Computed values

r2SCAN with semicore states predicts that an O atom (bonded to 1 In, 1 Ga and 1 Zn at 1.86 to 2.09 Å) in amorphous InGaZnO4 of low density (5.24 g/cm³) (defect-free, quenched sample 5) (remark: such values missed their lab check; a learned potential made the glass) has a ¹⁷O quadrupole coupling constant (C_Q) of 5.88 MHz.